## free h-BN monolayer in vacuum, recoil ejection of B from the surface, kick 50° from the outward normal at a random open azimuth to the B atom, which has 3 B-N bonds to the surface and is outermost, 4.06 nm² cell at 0 K, one trajectory after a recoil of 20.46 eV
r2SCAN molecular dynamics results
force pulling the B back (at 82.53 fs): 0.16 eV/Å